{"compound": "high-pressure cubic palladium difluoride", "system": "Sb substituting for Pd, site fraction 1/8", "method": "r²SCAN", "a-axis length [Å]": 5.547, "mean dopant-site bond length (CN = 6) [Å]": 2.191, "relative change in mean atomic volume [%]": 11.60}